Calculated properties

Task: estimate the PET-OMAD-S (machine-learned potential) result for a neutral Mg vacancy in MgRh2Pt (P4/mmm) (32-atom cell, from the pure elements).
Answer: defect formation energy 3.1 eV